Simulation summary

monoclinic HfO2 (space group P2_1/c), Mo_Hf defect, charge 0, spin 1, about C1 symmetry, nucleus: Hf with 7 O at 2.04 to 2.25 Å, 3.41 Å from the atom with the most spin / r2SCAN on HSE06 geometries (remark: hardly checked against measurements for such a metal; the isotropic part lacks core polarization) / isotropic component of the ¹⁷⁷Hf hyperfine tensor: 7.75 MHz / dipolar ¹⁷⁷Hf hyperfine coupling constant T (A∥ = a_iso + 2T): 0.30 MHz